Formula, System, Method, Remark, Result
"Cu_6/Si(100)-(2×1) with each dimer capped by one NH2 and one H, all NH2 groups lying along one side of the row", "lowest total energy among the structures sampled, no cluster-surface reaction", r2SCAN+rVV10, "this method missed its lab check; an atom lies within the surface; a larger cell may hold a lower, longer shape; rests on an intact structure that is metastable against reacting with the surface", "energy per atom above the bulk-metal reference 1.12 eV; E_bind per atom, free-atom reference (positive = stable) 3.01 eV; fragmentation energy into adsorbed clusters of 4 and 2 atoms 1.10 eV; fragmentation energy into adsorbed clusters of 3 and 3 atoms 0.77 eV"
4-atom Al nucleus on a substrate-free MoS2 monolayer with one S vacancy for every 16 top S sites, "lowest total energy among the structures sampled, no cluster-surface reaction", rev-vdW-DF2, the same calculation in r2SCAN+rVV10 missed its lab check, "energy per atom above the bulk-metal reference 0.57 eV; E_bind per atom, free-atom reference (positive = stable) 2.77 eV"